DFT results

| Compound | Space group | Case | Theory | Density of states within about 0.2 eV of the Fermi level [states/eV per atom] |
|---|---|---|---|---|
| Al₃Y₂Si₂ | C2/m | (100) facet, 19.8 Å thick film | HSE06 | 0.348 |